Simulation summary

Within r2SCAN molecular dynamics, a recoiling Hf atom in HfO2 (monoclinic baddeleyite structure, axes a < b < c, β = 99°, bonded to 7 O, 192-atom cell at 0 K, kicked about 3° off the line of one of its bonds, towards that neighbour, 3° from pointing at a bonded neighbour, 112° from the c axis, on a line that passes 0.2 Å from the O atom 2.0 Å ahead) (remark: this method missed its lab check in oxides; from the kinematics of one head-on collision with a free atom) is found to have a minimum H ion energy to give the threshold recoil (for any lasting damage) of 2200 eV, a minimum He ion energy to give the threshold recoil (for any lasting damage) of 572 eV, a minimum B ion energy to give the threshold recoil (for any lasting damage) of 228 eV, a minimum F ion energy to give the threshold recoil (for any lasting damage) of 141 eV, a minimum Ar ion energy to give the threshold recoil (for any lasting damage) of 82.1 eV and a minimum As ion energy to give the threshold recoil (for any lasting damage) of 58.9 eV.